Relaxed structures from a DFT study of Al on Sn's site next to Nb on Sn's site in SnO2 (P42/mnm)

They can include metastable forms, forms that only their symmetry keeps from distorting, and reference structures, such as a clean host or a free molecule. Many lattices were held, and may come from another functional. Learned potentials proposed many of the starting structures, and made any amorphous part.

A supercell with the defect (1 Al, 1 Nb, 80 O and 38 Sn atoms, charge +1, net moment 1 μB), relaxed in HSE06:
120
Lattice="9.5191 -4.7596 -6.4013 -4.7596 -9.5191 6.4013 -9.5191 4.7596 -6.4013" pbc="T T T"
O 0.894 -0.894 -11.218
O 1.451 -3.31 -9.614
O -1.407 -1.421 -9.608
O -3.3 1.467 -9.611
O 0.9 -0.902 -8.088
O -3.842 -5.686 -7.997
O -0.927 -3.835 -8.008
O 3.849 -3.83 -8.007
Sn -2.382 -2.383 -8.008
Sn 2.367 -2.382 -8.014
O -3.821 -0.913 -8.011
O -5.679 0.929 -8.004
O -3.417 -8.148 -6.407
O -1.494 -6.243 -6.404
O 3.303 -6.22 -6.404
Sn -0.017 -4.77 -6.407
Sn 4.761 -4.763 -6.407
Sn -4.756 -4.749 -6.403
O -3.297 -3.294 -6.402
O 1.449 -3.308 -6.418
O 6.229 -3.295 -6.405
O -6.218 -1.453 -6.404
O -1.45 -1.448 -6.42
Sn -4.754 0.005 -6.406
O -8.056 1.447 -6.394
O -3.265 1.443 -6.406
Al -9.402 4.641 -6.382
O -0.954 -8.613 -4.818
O 3.84 -8.602 -4.8
Sn -2.43 -7.173 -4.833
Sn -7.143 -7.127 -4.802
Sn 2.377 -7.14 -4.804
Sn 7.179 -7.095 -4.83
O -3.855 -5.692 -4.802
O 0.91 -5.683 -4.809
O 5.708 -5.659 -4.803
O -5.674 -3.827 -4.805
O -0.927 -3.831 -4.807
O 3.845 -3.842 -4.808
Sn -7.143 -2.378 -4.803
Sn -2.376 -2.369 -4.802
Sn 2.388 -2.404 -4.814
O -8.613 -0.932 -4.8
O -3.824 -0.914 -4.802
O 0.942 -0.944 -4.842
O -5.657 0.925 -4.796
Sn -7.133 2.363 -4.804
O -5.649 -8.629 -4.746
Nb -4.773 -9.504 -3.313
O -1.468 -10.975 -3.212
Sn -0.022 -9.502 -3.218
Sn 4.778 -9.503 -3.199
O -3.342 -8.105 -3.209
O 1.449 -8.058 -3.206
O 6.241 -8.034 -3.222
O -6.215 -6.203 -3.212
O -1.488 -6.235 -3.229
O 3.302 -6.216 -3.206
Sn -9.526 -4.764 -3.199
Sn -0.015 -4.77 -3.209
Sn 4.759 -4.756 -3.201
Sn -4.749 -4.733 -3.203
O -8.066 -3.306 -3.203
O -3.278 -3.278 -3.189
O 1.438 -3.29 -3.202
O -11.007 -1.476 -3.186
O -6.217 -1.459 -3.199
O -1.442 -1.421 -3.188
Sn 0.085 -0.084 -3.215
Sn -9.537 -0.016 -3.203
Sn -4.752 -0.008 -3.197
O -3.254 1.437 -3.171
O -5.656 -8.617 -1.704
Sn 2.311 -11.82 -1.587
O 0.884 -10.404 -1.603
O -0.95 -8.589 -1.613
O 3.839 -8.594 -1.605
Sn -7.13 -7.132 -1.609
Sn -2.381 -7.122 -1.608
Sn 2.375 -7.135 -1.603
O -8.596 -5.687 -1.603
O -3.838 -5.677 -1.608
O 0.906 -5.688 -1.608
O -10.457 -3.858 -1.593
O -5.675 -3.832 -1.597
O -0.917 -3.835 -1.601
Sn -11.934 -2.425 -1.578
Sn -7.147 -2.382 -1.601
Sn 2.363 -2.371 -1.595
Sn -2.333 -2.346 -1.578
O -8.616 -0.932 -1.601
O -3.812 -0.909 -1.594
O 0.901 -0.902 -1.519
O -1.473 -10.973 -0.016
O 3.3 -10.976 -0.004
Sn -4.756 -9.519 -0.034
Sn -0.036 -9.493 0.005
O -3.316 -8.059 -0.018
O 1.448 -8.058 -0.002
O -10.973 -6.231 0.008
O -6.188 -6.237 -0.004
O -1.468 -6.215 0.002
Sn -9.513 -4.777 0.001
Sn 0 -4.763 -0.001
Sn -4.748 -4.744 -0.002
O -8.064 -3.308 0.001
O -3.272 -3.272 -0.001
O -1.364 -1.353 -0.004
O 0.904 -10.437 1.589
O -5.65 -8.624 1.614
O -0.952 -8.595 1.61
Sn -7.107 -7.156 1.607
Sn -2.395 -7.133 1.602
O -8.583 -5.692 1.611
O -3.839 -5.675 1.599
O -0.915 -3.82 1.597
O -1.483 -10.969 3.198
O -3.347 -8.068 3.215
O -6.186 -6.247 3.231
O -5.647 -8.629 4.969
